crystal & space group & case & functional & phonon-limited resistivity at 77 K from the Ziman formula (r2SCAN, including any spin-orbit correction) [micro-ohm cm] \\
\hline
Ba$_{2}$PdSn$_{3}$ & P6/mmm & spin-orbit: if heavy & the Boltzmann equation for a metal (r2SCAN, scaled by Ziman's formula, with PBEsol's spin-orbit correction) & 24.11 \\
SrPd$_{2}$Au$_{4}$ & I4/mmm & - & the Boltzmann equation for a metal (r2SCAN, scaled by Ziman's formula, with PBEsol's spin-orbit correction) & 3.40 \\